{"compound": "α-aluminum oxide", "system": "F(O)-Y(Al), charge 0, spin 1/2, about C1 symmetry, nucleus: Y with 6 O at 2.08 to 2.97 Å and 1 F at 2.12 Å, part of the defect and with the most spin", "method": "r2SCAN on HSE06 geometries", "remark": "hardly checked against measurements for such a metal; this charge is never the stable one; the orbital term is left out, and may be large; the isotropic part lacks core polarization", "isotropic part of the ⁸⁹Y hyperfine tensor [MHz]": -46.5, "Y-89 axial HFCC b (A∥ = a_iso + 2b) [MHz]": -6.20}
{"compound": "cubic Y2O3", "space_group": "Ia-3", "system": "Hf on Y's site next to Zr on Y's site, charge +1, spin 1/2, on the Y site with 6 O at a mean 2.28 Å and the Y site with 6 O at a mean 2.28 Å, about C1 symmetry, nucleus: Y with 6 O at 2.23 to 2.44 Å, 3.82 Å from the atom with the most spin", "method": "DD-PBE0 on HSE06 geometries", "remark": "hardly checked against measurements for such a metal; the isotropic part lacks core polarization", "isotropic part of the ⁸⁹Y hyperfine tensor [MHz]": -20.2, "Y-89 axial HFCC b (A∥ = a_iso + 2b) [MHz]": -2.65}
{"compound": "HfZrO4", "space_group": "Pc", "system": "Mg on Hf's site next to Y on Hf's site, polar orthorhombic phase, Hf and Zr in alternate (001) planes, charge 0, spin 1/2, about C1 symmetry, nucleus: Y with 7 O at 2.14 to 3.00 Å, part of the defect, 4.48 Å from the atom with the most spin", "method": "HSE06", "remark": "a lower, rearranged state exists; the isotropic part lacks core polarization", "isotropic part of the ⁸⁹Y hyperfine tensor [MHz]": 0.06, "Y-89 axial HFCC b (A∥ = a_iso + 2b) [MHz]": -0.10}
{"compound": "alpha-quartz germania", "system": "Y(Ge), charge +2, spin 3/2, about C1 symmetry, nucleus: Y with 7 O at 1.98 to 2.81 Å, part of the defect, 3.3 Å from the atom with the most spin", "method": "PBEsol on HSE06 geometries", "remark": "a lower, rearranged state exists; a state with opposed spins is lower; the ground state is unsure; the isotropic part lacks core polarization", "isotropic part of the ⁸⁹Y hyperfine tensor [MHz]": 2.65, "Y-89 axial HFCC b (A∥ = a_iso + 2b) [MHz]": -0.11}
{"compound": "hexagonal lanthana", "space_group": "P-3m1, no. 164", "system": "Y(La)-Y(La), charge -1, spin 1/2, about C1 symmetry, nucleus: Y with 7 O at 2.22 to 2.95 Å, part of the defect, 5.26 Å from the atom with the most spin", "method": "DD-PBE0 on HSE06 geometries", "remark": "the defect's images may have set the spin's place; the isotropic part lacks core polarization", "isotropic part of the ⁸⁹Y hyperfine tensor [MHz]": 1.85, "Y-89 axial HFCC b (A∥ = a_iso + 2b) [MHz]": -0.60}
{"compound": "monoclinic ZrO2", "space_group": "P21/c", "system": "Si on Zr's site next to Y on Zr's site, charge 0, spin 1/2, about C1 symmetry, nucleus: Y with 7 O at 2.14 to 2.39 Å, part of the defect, 4.01 Å from the atom with the most spin", "method": "DD-PBE0 on HSE06 geometries", "remark": "a lower, rearranged state exists; the isotropic part lacks core polarization", "isotropic part of the ⁸⁹Y hyperfine tensor [MHz]": 0.18, "Y-89 axial HFCC b (A∥ = a_iso + 2b) [MHz]": -0.03}